tetradymite (Bi2Te2S) [#166] | HSE06+SOC | electron effective mass 0.11 m_e
Li2NpO4 [#74] | r²SCAN | electron effective mass 5.30 m_e